## LiScZrO4 (space group Pca21)
HSE06 hybrid DFT results
calculated energy gap: 5.71 eV

## Gd4CN2Se (space group P21/m)
r2SCAN meta-GGA results
ΔE_f: -1.49 eV/atom